Task: estimate the PBEsol result for TeO2 (Ima2).
Answer: ΔEf -1.02 eV per atom
As measured, TeO2 (P41212) has a formation enthalpy of -321 kJ/mol (298 K).

Q: What does PBEsol give for monoclinic AlAg₂ (P2₁/m)?
A: The ΔEf is -0.11 eV per atom.